DFT results

compound; symmetry; functional; result
Ca2MgScS4; P2/m, #10; DFT-r2SCAN; density of states at the Fermi energy 0.29 per eV per atom
Ba2Au6Si3; P-62m; DFT-r2SCAN; calculated band gap Eg 0.00 eV
Y3Pd4Ge4; Immm; DFT-r2SCAN; "imaginary part of the interband dielectric function at 3 eV 16; imaginary part of the interband dielectric function at 5 eV 7.1"
Sr2NiP2; C2/m, #12; DFT-r2SCAN; "unscreened free-carrier plasma energy ħω_p 2.29 eV; minimum Drude plasma frequency over polarization directions 0.74 eV; lowest plasmon frequency 14.01 eV; percentage of solar radiation absorbed by an opaque slab 62 %; luminous transmittance T_lum for a 10 nm thin film 45 %; bandwidth of hyperbolic dispersion 0.27 eV"